Computed values

1. Al7As4InP4 (Pm), neutral P vacancy (site 4 of 4), 32-site supercell: DFT (LDA) (remark: doubtful) total spin moment per cell 0.334 Bohr magnetons, maximum spin magnetic moment on a single atom 0.082 Bohr magnetons
2. Cd4Hg3S6Se (P1), Te-for-S substitution (site 6 of 6), 1-in-12 replacement: r2SCANh calculated largest eigenvalue gap in the neighborhood of the Fermi level 1.000 eV, calculated occupied-unoccupied gap 1.000 eV
3. Rb2SnTe4Zn2(010) surface (C2/m), 4.4 Å slab: hybrid DFT (HSE06) mean nearest-neighbour distance 2.812 Å, slab thickness d between the centres of the outermost atoms 2.318 Å, minimum atomic pair distance r_min 2.523 Å
4. InMgZn (P-6m2): mTASK electronic density of states near the Fermi level (within about 0.2 eV) 0.277 states/eV per atom, ⟨v_F⟩ 13.28 10⁵ m/s
5. Ga5GeHf6Ta4 (Amm2), well-separated dopants: DFT (LDA) electronic density of states near the Fermi level (within about 0.4 eV) 0.467 states/eV per atom
6. Mo8Si6TaV (C2), neutral Si vacancy (next to 8 Mo and 2 Si), 32-site supercell: DFT-PBEsol electronic density of states near the Fermi level (within about 0.4 eV) 0.661 states/eV per atom
7. Cd2MgO4Zn (P1): DFT-PBEsol effective mass of electrons 0.12 m0
8. Mg5NiO6 (C2/m): DFT (r2SCAN) unit-cell parameter a 5.129 Å, lattice constant b 8.882 Å, lattice constant c 5.127 Å
9. Cu2I3 (Cc), Ag-for-Cu substitution (site 2 of 2), 1-in-12 replacement: PBEsol+D3(BJ) electronic density of states near the Fermi level (within about 0.4 eV) 0.922 states/eV per atom
10. CrRh5 (P-62m): DFT (r2SCAN) formation enthalpy -0.01 eV/atom
11. TiMoS4 (Cm), sheet, 2 layers: DFT (LDA) conduction band minimum below the vacuum level 6.24 eV
12. AlInMgO4 (Cm), neutral O self-interstitial, 28-atom cell, chemical potentials of the pure elements: SevenNet-l3i5 (machine-learned potential) formation energy 1.48 eV
13. Ni3O8V2 (Cmce), Ir-for-vanadium substitution, 1-in-4 replacement: r2SCAN+rVV10 total spin moment per cell 12 Bohr magnetons, maximum spin magnetic moment on a single atom 1.627 Bohr magnetons
14. CoNi3Pt(110) surface (I4mm), 3.6 Å slab: DFT-PBEsol mean nearest-neighbour distance 2.352 Å, slab thickness d between the centres of the outermost atoms 1.936 Å, minimum atomic pair distance r_min 2.295 Å
15. In3B2As4Sb (P1), Se substituting for As (site 2 of 4), 1 in 16: DFT-PBEsol calculated occupied-unoccupied gap 0.000 eV
16. In6Ir (P4/mmm): hybrid DFT (HSE06) electronic density of states near the Fermi level (within about 0.4 eV) 0.389 states/eV per atom
17. YB (R-3m), Ga substituting for B, 1 in 14: SCAN+rVV10 electronic density of states near the Fermi level (within about 0.4 eV) 0.695 states/eV per atom
18. ScIn3Si4O14 (R-3m): DFT (r2SCAN) crystal density 5.782 g/cc, mean nearest-neighbour distance 1.856 Å, unit-cell parameter a 6.610 Å, lattice constant c 16.52 Å, average distance between In and its 2 nearest neighbours 2.043 Å, average distance between Sc and its 2 nearest neighbours 2.024 Å
19. ordered Hf0.5Zr0.5Fe2 (F-43m), Ru-for-Fe substitution, 1-in-16 replacement: DFT (r2SCAN) electronic density of states near the Fermi level (within about 0.4 eV) 0.556 states/eV per atom, electron spin polarization in an energy window around E_F -2.04 %, total spin moment per cell 27.92 Bohr magnetons, maximum spin magnetic moment on a single atom 2.465 Bohr magnetons
20. LaP5Y4(001) surface (Immm), 10.0 Å slab: DFT-PBEsol surface energy 1.64 J m-2
21. InGa3Al2P6 (C2), neutral In-on-Al antisite, 36-atom cell, from the pure elements: DFT-PBEsol formation energy 0.87 eV
22. Al2PtRu (P4/mmm), neutral Al vacancy, 32-atom cell, chemical potentials of the pure elements: PET-MAD-S 1.6 (machine-learned potential) formation energy 3.14 eV
23. Mg2Se3TeZn2(010) surface (Cm), 4.2 Å slab: DFT-PBEsol ionization energy 5.93 eV
24. NpSi (Cmcm): hybrid DFT (HSE06) calculated band gap 0.00 eV
25. Pd9CuBi2 (P4/mmm), Sb substituting for Bi, 1 in 4: HSE12 electronic density of states near the Fermi level (within about 0.4 eV) 0.340 states/eV per atom
26. Al2As3In (Cc): hybrid DFT (HSE06) minimum atomic pair distance r_min 2.449 Å
27. ordered MnAl1.5Ga1.5 (C222): SevenNet-0 (machine-learned potential) formation enthalpy -0.12 eV/atom
28. BiCsSn(10-10) surface (P63mc), 15.8 Å slab: N12 electron work function 2.51 eV
29. O3PbTi (P21/m), neutral O vacancy (2-fold site), 30-atom cell, chemical potentials of the pure elements: MACE-MPA-0 (machine-learned potential) formation energy 4.54 eV
30. Au5PtSb6Sn6 (P1), middle impurity pair: hybrid DFT (HSE06) (remark: doubtful) electronic density of states near the Fermi level (within about 0.4 eV) 0.417 states/eV per atom
31. Cl6Cs2MnTl(110) surface (Fm-3m), 7.5 Å slab: PBEsol+DMFT largest screened d-shell local moment in the paramagnetic phase 4.042 Bohr magnetons, maximum instantaneous local moment of a d shell 4.131 Bohr magnetons
32. Ni2SnY5 (Fmmm), neutral Sn vacancy, 32-site supercell: TM electronic density of states near the Fermi level (within about 0.4 eV) 1.067 states/eV per atom